Calculated properties

scalar-relativistic MP2 gives a free pair of neutral yttrium and palladium atoms (state: lowest found, energy reference: free atoms) (remark: not checked against measurements) an E_int at R = 0.3 Å of 10674.2 eV, an E_int at R = 0.45 Å of 3611.5 eV, an E_int at R = 0.5 Å of 2610.6 eV, an E_int at R = 0.6 Å of 1479.9 eV, an E_int at R = 0.7 Å of 887.3 eV and an E_int at R = 0.8 Å of 532.4 eV.
r2SCAN+rVV10 gives CF4 adsorbed on Si(111), with one CH3 on each top Si atom (coverage 0.87 per nm², intact) an adsorption-induced deformation energy of the surface of 0.00 eV, an adsorbate strain energy (distortion/interaction analysis) of 0.00 eV, an interaction energy of the deformed adsorbate and surface of -0.16 eV, a nonlocal dispersion contribution to the adsorption energy of -0.11 eV, a change in zero-point vibrational energy on adsorption of 0.01 eV and a highest-frequency harmonic mode of the adsorbate of 1240 cm⁻¹.
PBEsol on r2SCAN geometries gives Ni substituting for Zr at the I2 intrinsic stacking fault on (0001) in Zr in P6₃/mmc (remark: not checked against measurements; a lower structure may be missing) a segregation energy at the site closest to the fault plane (negative = bound) of 0.027 eV and an E_seg at the most stable site near the fault, negative for binding of -0.175 eV.
LAK ΔSCF on r2SCAN geometries gives an In atom (neighbours O at 2.03, 2.04, 2.20 and 2.22 Å; nearest metal In at 3.27 Å; 2.3 Å from the defect) at an O vacancy (charge +2; the missing O was bonded to 3 In; nearest metals In at 2.2 Å, In at 2.3 Å, In at 2.6 Å, Ga at 3.3 Å and Zn at 3.7 Å) in a-InGaZnO₄ (low density, 4.75 g/cc) (remark: not checked against measurements; a learned potential made the glass; includes a lasting rearrangement of the glass; without the cell's charged background, about 0.2 eV higher per unit of positive charge) an indium 3d core-level binding energy minus its mean value in the film without defects of 1.06 eV.
transition-state theory on rev-vdW-DF2//r2SCAN+rVV10 predicts that the reaction MoOF4 → MoF4* + O* at a full inhibitor layer of acetic acid (bound by AcOH → C2H3O2* + ½ H2; 7.4 per nm²) on bare W(110) (1.48 nm² cell, gas at 10 Pa) (remark: not checked against measurements; each molecule is taken to wait as the bound ion; from a constrained structure, not a true saddle; the adsorbed precursor is ionized, so this holds only at about one per cell; the inhibitors move aside, over an unknown barrier; with estimated vibrations) has an Arrhenius activation energy at 400 °C, relative to the adsorbed state of 2.83 eV, a log10 k_fwd (k_fwd in s⁻¹, adsorbed reactant) at 400 °C of -10.5 and a log10 of forward reaction events per site per second at 400 °C, disregarding the reverse reaction of -14.2.
optB88-vdW//rev-vdW-DF2 predicts that SiCl₃OC(CH₃)(CHC(CH₃)(O))* → acac* + SiCl₃* on the Ru/Si-terminated (110) surface of CsCl-type RuSi (acac: acetylacetonate) (remark: the same calculation in rev-vdW-DF2 missed its lab check; DFT didn't follow the whole path) has an energy of the activated complex relative to the reactant in the gas phase of -0.54 eV.
rev-vdW-DF2 gives the reaction Ru(C2H5)Cp(CO)2* → Ru(C2H5)Cp(CO)* + CO* on Ru(0001) precovered with 10.1 H per nm² (slab area 1.59 × 10⁻¹⁴ cm² per cell) (remark: this method missed its lab check on clean surfaces' barriers; the search may have missed a lower arrangement of the layer) a forward activation barrier from the adsorbed reactant of 0.14 eV, an energy of the activated complex relative to the reactant in the gas phase of -2.32 eV and a change in apparent activation energy relative to the clean surface, both measured from the gas phase of 0.36 eV.
PBE0-D3(BJ)/SMD//B3LYP-D4 with 12 explicit outer waters predicts that the aqueous-phase ligand exchange between [InF₃(H₂O)₃] and F⁻ yielding [InF₄(H₂O)₂]⁻ + H₂O (remark: the same calculation in ωB97M-V/SMD missed its lab check; the method's mean absolute error on like measurements is 2.2 log units) has a log10 K_assoc at T = 25 °C of -1.8.
LDA predicts that tetragonal ZrO₂ in P42/nmc with La at 12.5% and Ce at 6.25% of the cation sites and O vacancies at 3.12% of the O sites for charge neutrality (cell and ions relaxed to zero stress, single Zr₂₆La₄Ce₂O₆₂ SQS cell) (remark: the same calculation in r2SCAN+rVV10 missed its lab check; the tetragonal cell is distorted, and is tetragonal only on average) has a ⟨ε^S⟩, static relative permittivity of 35.5, a lowest principal static κ at fixed strain of 28.4, an intermediate principal value of the clamped static dielectric tensor of 29.5 and a largest principal static εr at constant strain of 48.6.
harmonic transition-state theory on RPBE//rev-vdW-DF2 gives Ti(NH₂)Br(ads) → Ti(NH₂)(ads) + Br(ads) on TiN(100) with mixed N/Ti termination a decadic logarithm of the forward rate coefficient in s⁻¹ at 200 °C of -2.4, a decadic logarithm of the forward rate coefficient in s⁻¹ at 300 °C of 0.2, a decadic logarithm of the forward rate coefficient in s⁻¹ at 400 °C of 2.1 and a log10 of the reverse rate constant in s⁻¹ at 300 °C, per site at unit coverages of 12.4.
r2SCAN+rVV10 predicts that wurtzite GaN with In on 4.17% of the cation sites (stress-free, one quasi-random Ga46In2N48 cell) has an effective coordination number of gallium of 4.0, a d_mean(Ga), bond length of 1.946 Å, an effective coordination number of indium of 4.0, a d_mean(In), bond length of 2.110 Å, an effective coordination number of nitrogen of 4.0 and a d_mean(N), bond length of 1.950 Å.
rev-vdW-DF2 gives an adlayer of TaCp on Si-terminated TaSi2(10-12) (slab area 1.53 × 10⁻¹⁴ cm² per cell) a work function for an areal density of 0.7 adsorbates per nm² of 4.32 eV, an average net Bader charge on each adsorbate at 0.7 nm^-2 of 0.73 e, a work function for an areal density of 1.3 adsorbates per nm² of 4.01 eV and an average net Bader charge on each adsorbate at 1.3 nm^-2 of 0.67 e.
rev-vdW-DF2 gives a single Sn dopant replacing a host atom 4.6 Å under the Nb(110) surface (remark: this method missed its lab check on pure metals) a Sn-for-Nb substitution energy vs. α-Sn(s) and Nb(s) of -0.69 eV.
PBEsol gives W_5/ZnO(10-10) (wurtzite, bare surface) (no reaction with the surface) (remark: the same calculation in r2SCAN+rVV10 missed its lab check; a larger cell may hold a lower, longer shape; rests on an intact structure that is metastable against reacting with the surface; the flat form isn't level) an energy of the heaped or upright form less the flat-lying form of -1.46 eV.
detailed balance with unit sticking on RPBE//rev-vdW-DF2 predicts that CH3CCH adsorbed on Rh(211) (remark: the same calculation in rev-vdW-DF2 missed its lab check on binding energies) has a log10 k_des (s⁻¹) at 200 °C of -2.5, a log10 k_des (s⁻¹) at 300 °C of 1.0 and a log10 k_des (s⁻¹) at 400 °C of 3.4.
RPBE on rescaled r2SCAN geometries predicts that an unsupported (100) film with a thickness of 1.1 nm, made of CoSi in P2₁3 (20 atomic planes, top and bottom both Co/Si-terminated, each 0.87 Å from the next Co/Si layer inward as cut, ordered overlayer of 5.2 O adatoms per nm² on the upper surface) (remark: another spin state competes) has a maximum magnetic moment per atomic site of 0.71 Bohr magnetons, a minimum local magnetic moment (negative if antiparallel to the largest) of -0.02 Bohr magnetons and a net magnetic moment per 21-atom cell (sum of atomic moments) of 1.64 Bohr magnetons.
rev-vdW-DF2 predicts that the dissociation of adsorbed CH₃O into adsorbed HCHO and H on Cu(111) (remark: this method missed its lab check) has a forward activation barrier from the adsorbed reactant of 1.28 eV.
r2SCAN+rVV10 gives a vacuum-separated HfO₂ (-111) slab containing 5 cation layers and constructed from the monoclinic structure (space group P21/c) (double-sided H₂O adsorption, 1 per side per 44 Å² cell) (remark: not checked against measurements; sensitive to the arrangement of H; the k-mesh can miss a band edge) an ionization energy averaged over both surfaces of 6.46 eV, a χ (mean of both faces) of 1.81 eV and a calculated band gap Eg (counting any surface states) of 4.65 eV.
CCSD(T)//ωB97X-D3(BJ) predicts that the gas-phase ion-pair formation e⁻ + GeH2(NH2) → GeH2⁺ (as loosely held pieces) + NH2⁻ + e⁻ (remark: not checked against measurements) has a thermochemical onset at 0 K of 10.69 eV.
optB88-vdW//r2SCAN+rVV10 gives the reaction MoCl5 → MoCl4* + Cl* at a full inhibitor layer of hexanethiol (bound by HexSH + OH* → C6H13S* + H2O; 4.5 per nm²) on a-Al₂O₃ (7.2 OH/nm²) (1.11 nm² of surface per supercell) (remark: not checked against measurements; a surface atom is drawn up, over an unknown barrier; one patch of a glass that a learned potential made; the slab has a lower form) a final-state energy with products adsorbed, relative to reactants at infinite separation of 0.91 eV.
scalar-relativistic PBE0 predicts that a free pair of neutral magnesium and argon atoms (state: lowest found, energy reference: free atoms) (remark: not checked against measurements) has an E_int at R = 2.6 Å of 0.505 eV, an E_int at R = 2.8 Å of 0.316 eV, an E_int at R = 3 Å of 0.193 eV, an E_int at R = 3.25 Å of 0.098 eV, an E_int at R = 3.5 Å of 0.045 eV and an E_int at R = 3.75 Å of 0.017 eV.
HSE06 ΔSCF on r2SCAN+rVV10 geometries predicts that a Cl atom (bonded to Ge of the surface) of reacted SiH2Cl2 (split into ClH2Si (on Ge) and Cl (on Ge)) on bare Ge(100) slab with p(2×2) dimer buckling (adsorbate coverage of 0.78 per nm²) (remark: not checked against measurements; other products may be lower) has a Cl 2p3/2 BE shift (reference: Cl attached to Si in SiH₂Cl₂ vapor) of -3.36 eV.
ωB97X-D3(BJ) predicts that gaseous AlCl3(SMe2)⁻ (doublet, in loosely held pieces, anion of: trichloro(dimethyl sulfide)aluminium) has a vibrational zero-point energy of 2.044 eV.
r2SCAN+rVV10 predicts that the ligand transfer O* + SOCl2 → O-SOCl* + Cl*, which hands Cl to a top Cu atom (originally bonded to 1 O) on clean (111) surface of Cu₂O (periodic surface cell, 1.24 nm² in area) (remark: not checked against measurements; a higher saddle may lie on the way; a lower path may exist; the path was followed in a higher electronic state; the saddle covers only a later part of the step; the saddle covers only part of the step; the saddle may be that of another motion) has a reverse barrier of 1.03 eV.
r2SCAN ΔSCF on r2SCAN+rVV10 geometries gives a surface Ir atom (bonded to 9 Ir, and to I of the adsorbate; 1.2 Å below the adsorbate-free surface's top heavy atom) beside intact adsorbed SiH2I2 on (2×2)-O_fcc/Ir(111) at θ_O = 0.25 (adsorbate coverage of 0.98 per nm²) (remark: its lab check passed, but had no case like this; at best metastable, as a reacted form is lower) an Ir 4f7/2 BE (vs. EF, one-point calibration to experiment) of 60.40 eV, an Ir 4f7/2 chemical shift referenced to the substrate's own Ir 4f7/2 line of -0.41 eV, an Ir 4f7/2 CLS in the initial-state approximation, relative to the substrate peak of -0.52 eV and a final-state (screening) contribution to the Ir 4f7/2 binding energy shift from the substrate line of 0.11 eV.
ωB97M-V//ωB97X-D3(BJ) gives the gas-phase dissociative electron attachment e⁻ + SnH(OMe) → SnH⁻ + OCH3 (remark: not checked against measurements) a thermochemical onset at 0 K of 2.13 eV.
LAK on r2SCAN geometries gives an O atom (bonded to 2 In and 1 Zn; 3.09 Å from the defect) at an O vacancy holding one H (charge +1; as H on metal; the missing O was bonded to 2 In and 2 Zn; nearest metals Zn at 1.9 Å, In at 2.1 Å, In at 2.5 Å, Zn at 3.0 Å and Ga at 3.4 Å) in amorphous phase of In-Ga-Zn-O with 1:1:2 cation stoichiometry (remark: such values missed their lab check; a learned potential made the glass) a nuclear quadrupole coupling constant C_Q of ¹⁷O of 5.07 MHz.
scalar-relativistic r2SCAN gives a free pair of neutral rubidium and antimony atoms (lowest-energy electronic state found) a HOMO energy at 0.7 Å of -3.91 eV, a HOMO energy at 0.8 Å of -3.81 eV, a HOMO energy at 0.9 Å of -3.88 eV, a HOMO energy at 1 Å of -3.95 eV, a HOMO energy at 1.1 Å of -3.98 eV and a HOMO energy at 1.2 Å of -3.96 eV.
r2SCAN+rVV10 predicts that the reaction [CHO2]* + HfCp(NMe2)3 → NMe2* + [CHO2]Hf(C5H5)(NMe2)2 (HfCp(NMe2)3 = (cyclopentadienyl)tris(dimethylamido)hafnium) at a full inhibitor layer of HCOOH (bound by HCOOH + OH* → CHO2* + H2O; 4.1 per nm²), less one molecule per cell, on amorphous SiO2 with 4.1 OH per nm² (1.45 nm² cell) (remark: not checked against measurements; one patch of a glass that a learned potential made; the slab has a lower form) has a final-state energy with products adsorbed, relative to reactants at infinite separation of -0.81 eV.
r2SCAN gives a Zn atom (bonded to 4 O; 3.93 Å from the defect) at an O vacancy holding one H (charge -1; as H on metal; the missing O was bonded to 2 Ga and 1 Zn; nearest metals Ga at 1.7 Å, Zn at 1.8 Å, Ga at 2.5 Å, Zn at 3.1 Å and Zn at 3.3 Å) in amorphous ternary oxide containing gallium and zinc in a mole ratio of 1 to 5 (remark: not checked against measurements; a learned potential made the glass; metals trap two of the electrons, and in HSE06 such forms are almost never as stable as charge +1; without the cell's charged background, about 0.2 eV higher per unit of positive charge; with the core hole its sign may differ) a Zn 1s binding energy shift without final-state effects, relative to the Zn average in the defect-free film of -0.28 eV and a Zn 1s binding energy shift in the initial-state approximation, relative to the same atom without the defect of 0.01 eV.
r2SCAN predicts that MnP-type RhSi(010) with one adsorbed N atom per cell (142 Å² surface cell) has an average interfacial Rh-N bond length (added atoms to substrate) of 2.35 Å and an average interfacial Si-N bond length (added atoms to substrate) of 1.76 Å.
scalar-relativistic r2SCAN gives a free pair of neutral sodium and cobalt atoms (most stable electronic state found, plus sign indicates excess positive charge on the Co side) an electric dipole moment μ(r = 1 Å) of -3.03 D, an electric dipole moment μ(r = 1.1 Å) of -2.94 D, an electric dipole moment μ(r = 1.2 Å) of -2.77 D, an electric dipole moment μ(r = 1.3 Å) of -3.54 D, an electric dipole moment μ(r = 1.4 Å) of -3.55 D and an electric dipole moment μ(r = 1.5 Å) of -3.50 D.